Computed values

Sc3Mn2IrSn2Ge [Pm, monoclinic] by N12 → calculated band gap 0.0 eV
scandium ruthenium phosphide Sc6RuP2 [P-62m, hexagonal], (10-10) surface plane, 18.5 Å film by HSEsol+SOC → calculated band gap 0.0 eV
NbSn2Se5S [Cm] by HSE06+D3(BJ) → calculated band gap 0.0 eV
tetragonal scheelite BiVO4 [I41/a] by HSE06 → calculated band gap 3.4 eV
(100)-oriented intermetallic Zr3Fe surface [Cmcm, orthorhombic], 4.9 Å film by HSE06 → calculated band gap 0.0 eV
(010)-oriented intermetallic La3RuSn surface [P21/m, monoclinic], 7.2 Å film by r2SCAN → calculated band gap 0.0 eV
Ni3InAl2 [P4/mmm], (110) surface, 8.3 Å film by HSE06 → calculated band gap 0.0 eV
barium strontium copper silicide BaSrCu2Si2, slab cut parallel to the (11-20) plane, about 8 Å thick by PBEsol → calculated band gap 0.0 eV
barium germanide Ba3Ge4 [Immm, orthorhombic], (100) surface plane, 10.6 Å film by HISS → calculated band gap 0.0 eV
YGaN2 [P3m1], (11-20) surface, 7.0 Å film by r2SCAN → calculated band gap 1.8 eV
ruthenium osmium phosphide RuOs2P12 [P-1, triclinic] by r²SCAN+rVV10 → calculated band gap 1.4 eV
(11-20)-oriented intermetallic TaW4Mo surface [P-3m1, trigonal], 11.2 Å film by MS0 → calculated band gap 0.0 eV
CuC2NH2Br [P-1, triclinic], ultrathin sheet, 1 layer by HISS → calculated band gap 2.3 eV
tantalum cobalt nickel silicide TaCoNiSi3 [R3m, rhombohedral], (11-20) surface plane, 9.6 Å film by SOGGA → calculated band gap 0.0 eV
hafnium titanium chromium carbide HfTi2CrC4 [C2/m, monoclinic], (010) surface plane, 6.1 Å film by r2SCAN → calculated band gap 0.0 eV
titanium niobium silicide Ti2NbSi6 [C222, orthorhombic] by rev-vdW-DF2 → calculated band gap 0.0 eV
La2Pd2Te [P4/mbm], (100) surface, 7.8 Å film by r2SCAN → calculated band gap 0.0 eV
(11-20)-oriented ordered Sc0.5In0.5N surface [P3m1, trigonal], 5.3 Å film by HISS → calculated band gap 2.3 eV
(100)-oriented ordered Sb2Se0.5Te2.5 surface [Imm2, orthorhombic], 6.5 Å film by r2SCAN → calculated band gap 0.0 eV
Sr2CaAg6, (10-10) film, about 7 Å thick ({11-20} on the underlying hexagonal axes), with Cu for the outermost Ag by GAM → calculated band gap 0.0 eV
HfSeTe [C2/m, monoclinic], ultrathin sheet, 2 layers by HSE06+D3(BJ) → calculated band gap 0.5 eV
titanium aluminum antimonide Ti4AlSb [C2/m, monoclinic], (110) surface plane, 13.6 Å film by r²SCAN+SOC → calculated band gap 0.0 eV
BaSr3Ca2Tc2O12 [P-4, tetragonal] by HSE12s+SOC (remark: doubtful: the run may have ended in a false, metastable or unconverged electronic or spin state) → calculated band gap 0.0 eV
In2S2Se [C2/c] by LDA → calculated band gap 0.0 eV
Cd4FeOTe3Se [P1, triclinic] by SCAN+rVV10 (remark: doubtful: the run may have ended in a false, metastable or unconverged electronic or spin state) → calculated band gap 0.0 eV
Hf2Si [P-62m], (10-10) surface, 6.3 Å film by HSE06 → calculated band gap 0.0 eV
intermetallic Au2AgCuIn [R3m, rhombohedral] by HSE06 → calculated band gap 0.0 eV
YRhAl4Ge2 [R-3m], (11-20) surface, 4.1 Å film by HSE06 → calculated band gap 0.0 eV
(100)-oriented intermetallic BaMg2AuAg surface [I4mm, tetragonal], 4.5 Å film by r2SCAN → calculated band gap 0.0 eV
FrAgS [Cmcm] by HSE06 → calculated band gap 2.6 eV
strontium nickel oxide SrNiO3 [P63mc, hexagonal], (10-10) surface plane, 13.9 Å film by SOGGA → calculated band gap 1.1 eV
(100)-oriented intermetallic Sc3Pt2Al surface [Immm, orthorhombic], 5.3 Å film by HISS+SOC → calculated band gap 0.0 eV